Calculated properties

ordered Mg₀.₆₂₅Hg₀.₃₇₅ (space group P6₃/mcm), r2SCAN lattice parameters and atomic positions | LAK + Boltzmann transport with a constant relaxation time (remark: the same calculation in r2SCAN missed its lab check on Hall coefficients for a constant mean free path) | ordinary weak-field Hall coefficient at 295 K (negative if electron-like) (field along a) 4.51 ×10⁻¹⁰ m³/C | ordinary weak-field Hall coefficient at 295 K (negative if electron-like) (field along c) 4.54 ×10⁻¹⁰ m³/C | ordinary weak-field Hall coefficient at 295 K (negative if electron-like) (averaged over directions) 4.52 ×10⁻¹⁰ m³/C
Ni2ZrAl (space group Fm-3m), r2SCAN structure | r2SCAN + Boltzmann transport with a constant mean free path (remark: this method missed its lab check; the lattice has imaginary phonons at 295 K in one or more functionals; the bands' parts of the mean Hall coefficient nearly cancel, so unequal scattering could change even its sign) | ordinary weak-field Hall coefficient at 295 K (negative if electron-like) 0.059 ×10⁻¹⁰ m³/C
Zr3In (space group Pm-3m) | RPBE + Boltzmann transport with electron-phonon scattering (remark: the same calculation in r2SCAN missed its lab check on Hall coefficients for a constant mean free path) | ordinary weak-field Hall coefficient at 295 K (negative if electron-like) 1.71 ×10⁻¹⁰ m³/C | phonon-limited Hall mobility at 295 K 5.2 cm²/(V s)
Ti₃O (space group P-31c), r2SCAN lattice parameters and atomic positions | HSE06 + Boltzmann transport with a constant mean free path (remark: the same calculation in r2SCAN missed its lab check; the mean Hall coefficient's sign depends on the scattering that is assumed; so anisotropic that a polycrystal's value can lie far from the mean) | ordinary weak-field Hall coefficient at 295 K (negative if electron-like) (field along a) -7.24 ×10⁻¹⁰ m³/C | ordinary weak-field Hall coefficient at 295 K (negative if electron-like) (field along c) 18.6 ×10⁻¹⁰ m³/C | ordinary weak-field Hall coefficient at 295 K (negative if electron-like) (averaged over directions) 1.38 ×10⁻¹⁰ m³/C
ScNi (space group Pm-3m) | PBEsol + Boltzmann transport with electron-phonon scattering (remark: the same calculation in r2SCAN missed its lab check on Hall coefficients for a constant mean free path) | ordinary weak-field Hall coefficient at 295 K (negative if electron-like) -0.348 ×10⁻¹⁰ m³/C | phonon-limited Hall mobility at 295 K 4.3 cm²/(V s)
C15 W₂Zr, r2SCAN lattice parameters and atomic positions | LAK + Boltzmann transport with a constant relaxation time (remark: the same calculation in r2SCAN missed its lab check on Hall coefficients for a constant mean free path; the mean Hall coefficient's sign depends on the scattering that is assumed) | ordinary weak-field Hall coefficient at 295 K (negative if electron-like) 0.693 ×10⁻¹⁰ m³/C
LaRh (space group Cmcm), r2SCAN structure, axes a < c < b | r2SCAN + spin-orbit coupling + Boltzmann transport with a constant mean free path (remark: the same calculation in r2SCAN missed its lab check) | ordinary weak-field Hall coefficient at 295 K (negative if electron-like) (field along a) -6.66 ×10⁻¹⁰ m³/C | ordinary weak-field Hall coefficient at 295 K (negative if electron-like) (field along b) 14.8 ×10⁻¹⁰ m³/C | ordinary weak-field Hall coefficient at 295 K (negative if electron-like) (field along c) -25.1 ×10⁻¹⁰ m³/C | ordinary weak-field Hall coefficient at 295 K (negative if electron-like) (averaged over directions) -5.64 ×10⁻¹⁰ m³/C
Heusler InCu₂Sc, r2SCAN lattice parameters and atomic positions | r2SCAN + Boltzmann transport with a constant mean free path (remark: this method missed its lab check; the mean Hall coefficient's sign depends on the scattering that is assumed; the bands' parts of the mean Hall coefficient nearly cancel, so unequal scattering could change even its sign) | ordinary weak-field Hall coefficient at 295 K (negative if electron-like) 1.63 ×10⁻¹⁰ m³/C
AlPtY (space group Pnma), at the r2SCAN equilibrium geometry, lattice constants ordered b < a < c | r2SCAN + spin-orbit coupling + Boltzmann transport with a constant mean free path (remark: the same calculation in r2SCAN missed its lab check; the mean Hall coefficient's sign depends on the scattering that is assumed) | ordinary weak-field Hall coefficient at 295 K (negative if electron-like) (field along a) 0.544 ×10⁻¹⁰ m³/C | ordinary weak-field Hall coefficient at 295 K (negative if electron-like) (field along b) -2.56 ×10⁻¹⁰ m³/C | ordinary weak-field Hall coefficient at 295 K (negative if electron-like) (field along c) 1.47 ×10⁻¹⁰ m³/C | ordinary weak-field Hall coefficient at 295 K (negative if electron-like) (averaged over directions) -0.184 ×10⁻¹⁰ m³/C
PdCoP (space group P4/nmm), r2SCAN lattice parameters and atomic positions | HSE06 + Boltzmann transport with a constant mean free path (remark: the same calculation in r2SCAN missed its lab check; the mean Hall coefficient's sign depends on the scattering that is assumed) | ordinary weak-field Hall coefficient at 295 K (negative if electron-like) (field along a) -14.3 ×10⁻¹⁰ m³/C | ordinary weak-field Hall coefficient at 295 K (negative if electron-like) (field along c) -11.7 ×10⁻¹⁰ m³/C | ordinary weak-field Hall coefficient at 295 K (negative if electron-like) (averaged over directions) -13.5 ×10⁻¹⁰ m³/C
AlPd₂ (space group Pnma), at the r2SCAN equilibrium geometry, lattice constants ordered b < a < c | HSE06 + Boltzmann transport with a constant relaxation time (remark: the same calculation in r2SCAN missed its lab check on Hall coefficients for a constant mean free path; the mean Hall coefficient's sign depends on the scattering that is assumed) | ordinary weak-field Hall coefficient at 295 K (negative if electron-like) (field along a) 1.78 ×10⁻¹⁰ m³/C | ordinary weak-field Hall coefficient at 295 K (negative if electron-like) (field along b) -0.293 ×10⁻¹⁰ m³/C | ordinary weak-field Hall coefficient at 295 K (negative if electron-like) (field along c) 1.83 ×10⁻¹⁰ m³/C | ordinary weak-field Hall coefficient at 295 K (negative if electron-like) (averaged over directions) 1.10 ×10⁻¹⁰ m³/C
PbLa₃C (space group Pm-3m), r2SCAN lattice parameters and atomic positions | r2SCAN + Boltzmann transport with a constant mean free path (remark: this method missed its lab check) | ordinary weak-field Hall coefficient at 295 K (negative if electron-like) -8.33 ×10⁻¹⁰ m³/C